one H2 molecule on free-standing graphene with a 21.8° tilt boundary of pentagons and heptagons by rev-vdW-DF2 on r2SCAN+rVV10 geometries (remark: r2SCAN+rVV10 missed its lab check on the few such cases measured; partly strain, at r2SCAN+rVV10's lattice constant) -> relative energy of the membrane-crossing TS (free gas + sheet = 0) 7.29 eV, activation barrier E_a for the physisorbed species to penetrate the sheet 7.35 eV
one He atom on free-standing monovacancy (V_C) graphene by RPBE-D3(0) on r2SCAN+rVV10 geometries (remark: r2SCAN+rVV10 missed its lab check on the few such cases measured; partly strain, at r2SCAN+rVV10's lattice constant) -> relative energy of the membrane-crossing TS (free gas + sheet = 0) 3.57 eV
one Ar atom on free-standing graphene with a six-atom hole (one ring) whose 6 rim atoms are replaced by N by rev-vdW-DF2 on r2SCAN+rVV10 geometries (remark: r2SCAN+rVV10 missed its lab check on the few such cases measured; partly strain, at r2SCAN+rVV10's lattice constant) -> relative energy of the membrane-crossing TS (free gas + sheet = 0) 0.74 eV, activation barrier E_a for the physisorbed species to penetrate the sheet 0.87 eV
one H2O molecule on free-standing monolayer 1H-WSe2 with two Se vacancies, one in each face and as close as they can be by HSE06-D3(BJ) on r2SCAN+rVV10 geometries (remark: r2SCAN+rVV10 missed its lab check on the few such cases measured; one such state, which may not be the lowest) -> energy relative to the free gas (dissociated and chemisorbed) -2.25 eV
single CH₄ molecule on a free-standing nanoporous h-BN monolayer (one N and its three nearest neighbours removed, 6 pore-edge atoms substituted by O) by r2SCAN+rVV10 (remark: r2SCAN+rVV10 missed its lab check on the few such cases measured) -> relative energy of the membrane-crossing TS (free gas + sheet = 0) 1.88 eV, E(physisorbed system) − E(clean surface) − E(free adsorbate) -0.163 eV, activation barrier E_a for the physisorbed species to penetrate the sheet 2.04 eV
one H2 molecule on free-standing monolayer 1H-MoS2 with one S vacancy in the upper face by r2SCAN+rVV10 (remark: r2SCAN+rVV10 missed its lab check on the few such cases measured; one such state, which may not be the lowest) -> energy relative to the free gas (dissociated and chemisorbed) -0.262 eV
single He atom interacting with a perfect free-standing monolayer of 1H-WSe₂ by RPBE-D3(0) on r2SCAN+rVV10 geometries (remark: r2SCAN+rVV10 missed its lab check on the few such cases measured; the top may be in a higher spin state; partly strain, at r2SCAN+rVV10's lattice constant) -> relative energy of the membrane-crossing TS (free gas + sheet = 0) 5.10 eV, activation barrier E_a for the physisorbed species to penetrate the sheet 5.14 eV, energy barrier from the in-pore well to the highest point of the permeation path 0.19 eV
one Ne atom on free-standing monolayer 1T-HfS2 with one S vacancy in the upper face by r2SCAN+rVV10 (remark: r2SCAN+rVV10 missed its lab check on the few such cases measured) -> relative energy of the membrane-crossing TS (free gas + sheet = 0) 3.52 eV, adsorption energy (in its physisorption well on the upper side, negative if bound) -0.131 eV, adsorption energy (in its physisorption well on the way out below, negative if bound) -0.051 eV, barrier to pass through the sheet from its physisorption well on the upper side 3.65 eV